Formula	System	Functional	Remark	Energy barrier measured from the isolated adsorbed reactants [eV]
MoO2Br2* + Zn* → MoO2Br* + ZnBr* over Mo(110) at an Zn precoverage of 14.3 per nm²	periodic surface cell of 1.12 square nanometres	RPBE//rev-vdW-DF2	the top lies below the separated reactants or products	-0.15
the reaction cyclo[CH2CH2CHCHCH2CHCHCH]* + O* → cyclo[CCH2CH2CHCHCHCH2CH]* + OH* on Ir(100)	-	r²SCAN+rVV10//rev-vdW-DF2	the same calculation in rev-vdW-DF2 missed its lab check	0.67